First-principles data

Calculations on LiMnF4·H2O (Pnma) with DFT-HSE06 yield a calculated least direct gap of 3.74 eV.